Simulation summary

With r2SCAN+rVV10//rev-vdW-DF2, we obtain for Ru(C$_2$H$_5$)F$_4$ on the (0001) surface of ruthenium (remark: the same calculation in rev-vdW-DF2 missed its lab check) an energy of formation from Ru(s), CH$_4$(g), HF(g) and H$_2$(g) of 0.17 eV.
Calculations on CH2C(O)O adsorbed on Mo(321) with RPBE//rev-vdW-DF2 (remark: the same calculation in rev-vdW-DF2 missed its lab check) yield an E$_f$ [CH$_4$(g)/H$_2$O(g)/H$_2$(g) reference] of 1.73 eV.